wurtzite GaN [P63mc], In on Ga's site next to Zn on Ga's site, charge 0, spin 1/2, about Cs symmetry, nucleus: Ga with 4 N at 1.93 to 1.96 Å, 1.95 Å from the atom with the most spin, mean of 2 alike by hybrid DFT (HSE06) (remark: the isotropic part lacks core polarization) => principal ⁶⁹Ga hyperfine value (smallest in size) -78.9 MHz, principal ⁶⁹Ga hyperfine value (middle in size) -85.1 MHz, principal ⁶⁹Ga hyperfine value (largest in size) -86.0 MHz
monoclinic gallium(III) oxide, Ga-site vanadium, charge +1, spin 1/2, on the Ga site with 6 O at a mean 2.00 Å, about Cs symmetry, nucleus: Ga with 4 O at 1.82 to 1.89 Å, 3.34 Å from the atom with the most spin, mean of 2 alike by hybrid DFT (HSE06) (remark: the isotropic part lacks core polarization) => principal ⁶⁹Ga hyperfine value (smallest in size) 4.87 MHz, principal ⁶⁹Ga hyperfine value (middle in size) 5.15 MHz, principal ⁶⁹Ga hyperfine value (largest in size) 6.20 MHz